DFT results

* AlGa3P2As2 [Fmm2, orthorhombic]: DFT-LDA ΔH_mix relative to Al2PAs (P-4m2) and Ga2PAs (P-4m2) 2.564 meV per atom